First-principles data

At the PW91 level, SnSi7 [Cm] (+1.5% uniaxial strain parallel to [100]) shows a calculated smallest direct gap of 0.329 eV.
According to DFT (PBE), Ni4B3 [C2/c] ((100) biaxial strain, ε = +1.5%) has a density of states within about 0.4 eV of the Fermi level of 0.446 states/eV per atom, an energy relative to the unstrained cell of 3.675 meV/atom and a mean in-plane stress, positive in tension of 4.528 GPa.
At the PBE+D3(BJ) level, InGaTe2 [R3m] (remark: without LO-TO splitting) shows a highest zone-center phonon of 244 cm⁻¹.
At the DFT (PBE) level, Hf2ZrGeO8 [C2/m] shows a volume of 10.9 Å³ per atom.
According to DFT (PBE), MgO [Fm-3m] (+1.5% biaxial strain in the (111) plane) has a static dielectric constant of 12.2. As measured, unstrained MgO (Fm-3m) has a static permittivity of 9.8 (at 10 GHz).
According to DFT-LDA, Cu4WO4 [I4/mmm] (remark: doubtful: the gap is so narrow that the bands may be inverted) has an electron effective mass of 2.25 electron masses.
According to WC, NiZnTi2O6 [R3] (uniaxially strained by -3% along [1-100], zero transverse strain) has a largest spin moment on one atom of 1.501 μB.
At the DFT (PBEsol) level, KHgAs3O6 [R3] shows a formation energy of -1.17 eV per atom.